compound, case, theory, remark, ¹⁷O C_Q [MHz], electric field gradient asymmetry parameter
amorphous InGaZnO4, "O atom (bonded to 1 In, 1 Ga and 2 Zn; 2.73 Å from the defect) at an O vacancy holding two H (charge +2; as one H on metal and a hydroxyl; the missing O was bonded to 2 In, 1 Ga and 1 Zn; nearest metals Ga at 2.0 Å, In at 2.2 Å, Zn at 2.5 Å, In at 2.5 Å and Zn at 3.2 Å)", r2SCAN, such values missed their lab check; a learned potential made the glass, 3.34, 0.16